DFT results

Crystal & Symmetry & Case & Method & Remark & Result \\
\hline
quartz (silicon dioxide) & No. 154 & pair made of zirconium incorporated on the silicon sublattice and aluminum incorporated on the silicon sublattice, spin-polarized, total moment 2 μB at charge state +1 and 1 μB at charge state 0, not the lowest-energy structure but a metastable one at charge state 0 & HSE & it has rearranged away from the named sites; the same atoms are lower as another defect; one vibration describes it poorly; such values missed their lab check & effective phonon energy (charge +1, along the +1/0 configuration coordinate) 31 meV; Huang Rhys factor (charge 0, from the geometry of charge +1) 78; effective phonon energy (charge 0, along the +1/0 configuration coordinate) 33 meV; emission width at 0 K (electron capture at charge +1) 0.50 eV \\
m-zirconium dioxide & - & yttrium incorporated on the zirconium sublattice, N↑ − N↓ equivalent to 1 μB at q = 0 and 0 μB at q = -1 & HSE & the same atoms are lower as another defect; such values missed their lab check & effective phonon energy (charge 0, along the 0/-1 configuration coordinate) 31 meV; relaxation energy (charge -1, from the geometry of charge 0) 1.28 eV; Huang Rhys factor (charge -1, from the geometry of charge 0) 31; effective phonon energy (charge -1, along the 0/-1 configuration coordinate) 36 meV; emission width at 0 K (electron capture at charge 0) 0.57 eV \\
hexagonal gallium(III) nitride & - & pair made of phosphorus incorporated on the nitrogen sublattice and calcium incorporated on the gallium sublattice, spin-polarized, total moment 0 μB at charge state +1 and 1 μB at charge state 0, not the lowest-energy structure but a metastable one at charge state +1 & r²SCAN & it has rearranged away from the named sites; one vibration describes it poorly; such values missed their lab check & effective phonon energy (charge +1, along the +1/0 configuration coordinate) 33 meV; effective phonon energy (charge 0, along the +1/0 configuration coordinate) 25 meV \\
beta-gallium(III) oxide & - & pair made of a gallium vacancy and calcium incorporated on the gallium sublattice, 4-fold O-coordinated Ga site (mean distance 1.84 Å) and 4-fold O-coordinated Ga site (mean distance 1.84 Å), total magnetic moment 3 μB for q = +3 and 4 μB for q = +2 & r²SCAN & it has rearranged away from the named sites; the same atoms are lower as another defect; the spin is unsure; one charge is never the lowest (negative U); one vibration describes it poorly; one charge would lose its carrier to a band; such values missed their lab check & effective phonon energy (charge +3, along the +3/+2 configuration coordinate) 79 meV; effective phonon energy (charge +2, along the +3/+2 configuration coordinate) 27 meV \\